First-principles data

Li2SiWO6 (No. 148), R-3-ordered, unlike-pair fraction 0%; revTPSS (remark: doubtful: it includes the strain energy of another functional's geometry); energy difference ΔE with respect to the R3 ordered configuration 172.2 meV atom⁻¹